Al4TeSe2S in P3m1 (constrained to the Ga4TeSe2S lattice) was studied in PBE+D3(BJ), where its calculated minimum direct energy gap equals 1.364 eV. TaSiC2 in P63mc was studied in DFT (PBE), where its total density of states (TDOS) at E_F equals 0.367 states/eV per atom, its modulus of rigidity (Hill average) equals 96.76 GPa, its Young's modulus (Voigt–Reuss–Hill average) equals 249.7 GPa, its c11 equals 375.3 GPa, its c12 equals 112.2 GPa and its c13 equals 104.5 GPa. CdSnO3 in R32 (under biaxial strain of -3% in the (0001) plane) was studied in DFT (PBEsol), where its min. optical phonon freq. at Γ (imag. as negative) equals 84.76 1/cm. Ge6S5Se in P2/m was studied in DFT (r2SCAN), where its Ge-site bond length averaged over the 6 nearest neighbours equals 2.715 angstrom. Within DFT (r2SCAN), SnSi5C6 in C2 (+2.4% biaxial strain in the (100) plane, other dimensions held) is found to have a hole effective mass (harmonic mean over directions) of 0.473 m_0, a total energy per atom referenced to zero strain of 20.57 meV atom⁻¹ and an avg. in-plane stress (+ = tension) of 11.89 GPa. Within DFT (PBEsol), calcite LuBO3 in R-3c is found to have a calculated minimum direct energy gap of 5.380 eV. orthorhombic-I HfO2 (under biaxial strain of -1.6% in the (001) plane) was studied in DFT (PBEsol), where its longest O bond length in the first coordination shell equals 2.196 angstrom and its lattice strain Δd/d_0 of the (001) planes equals 1.141 %. Within PET-MAD-S 1.6 (machine-learned potential), NbCu in P4/nmm is found to have a formation energy of 0.09 eV/atom. CsCrP2Se7 in C2 (-0.5% [100] uniaxial strain) was studied in DFT (PBE), where its volume per atom equals 31.8 Å³ per atom. Within PBE0@PBE, GeBiSb3Te7 in P3m1 (-2.4% [1-100] uniaxial strain) (remark: doubtful: the step to a band edge, which was taken from another method's bands, may not hold here) is found to have a calculated minimum direct energy gap of 0.731 eV. Within DFT (r2SCAN), Hf2ZrTiO8 in Cmmm is found to have a hole effective mass (harmonic mean over directions) of 2.057 m_0. RhIrO4 in Pmn21 (under uniaxial strain of +2.25% in the [100] direction, other dimensions fixed) was studied in RPBE, where its density of electronic states g(E) within roughly 0.4 eV on either side of the Fermi level equals 0.528 states/eV per atom. SrTi2SnO6 in Fm-3m was studied in DFT (PBEsol), where its formation energy equals -2.79 eV/atom. Sr2CrMnO5 in Ima2 was studied in DFT (r2SCAN), where its max. atomic spin moment m_s equals 3.940 μ_B. Measurements on LaAlO3 (perovskite, R-3c) at ambient pressure find a band gap of 5.6 eV. rhombohedral LaAlO3 (pressure: 6 GPa) was studied in DFT (r2SCAN), where its calculated minimum direct energy gap equals 4.522 eV. Within DFT (PBEsol), ScZnAlO4 in R3m (under biaxial strain of -3% in the (0001) plane) is found to have a lattice parameter a of 3.122 angstrom, a c lattice constant of 25.91 angstrom, a calculated density of 4.587 g cm⁻³, a ⟨d_NN⟩ of 1.912 angstrom, a smallest first-neighbour distance of oxygen of 1.802 angstrom and a longest O bond length in the first coordination shell of 2.101 angstrom.